## triclinic HZO (HfZrO4) (space group P-1, no. 2), O-site As, ordered alloy, host site 2i (neighbors: 1 × Hf, 2 × Zr, 1 × O, ⟨d⟩ = 2.20 Å)
DD-RSH-CAM results
remark: an unsure finite-size correction; this method missed its lab check
(5+/3+) transition level above the valence band: 2.68 eV
(5+/3+) transition level below the conduction band: 3.84 eV

## C2 on Ru(0001) with 7.9 preadsorbed CO per nm², surface cell area 1.02 nm²
rev-vdW-DF2 results
nearest-neighbour C_ads–Ru_surf distance: 2.03 angstrom
r(C–C) within the adsorbate: 1.36 angstrom